gaseous MoMeCl3, name: trichloro(methyl)molybdenum / G0W0@ωB97X-D3(BJ)//ωB97X-D3(BJ) (remark: not checked against measurements) / binding energy of occupied level 1 (counted from the highest, with levels of like energy grouped) 8.9 eV / binding energy of occupied level 2 (counted from the highest, with levels of like energy grouped) 11.3 eV / binding energy of occupied level 3 (counted from the highest, with levels of like energy grouped) 11.6 eV / binding energy of occupied level 4 (counted from the highest, with levels of like energy grouped) 11.8 eV / binding energy of occupied level 5 (counted from the highest, with levels of like energy grouped) 12.0 eV / binding energy of occupied level 6 (counted from the highest, with levels of like energy grouped) 12.3 eV
gaseous WH5, name: tungsten pentahydride / G0W0@ωB97X-D3(BJ)//ωB97X-D3(BJ) (remark: not checked against measurements) / binding energy of occupied level 1 (counted from the highest, with levels of like energy grouped) 8.7 eV / binding energy of occupied level 2 (counted from the highest, with levels of like energy grouped) 10.9 eV / binding energy of occupied level 3 (counted from the highest, with levels of like energy grouped) 11.6 eV / binding energy of occupied level 4 (counted from the highest, with levels of like energy grouped) 11.8 eV / binding energy of occupied level 5 (counted from the highest, with levels of like energy grouped) 12.2 eV / binding energy of occupied level 6 (counted from the highest, with levels of like energy grouped) 14.1 eV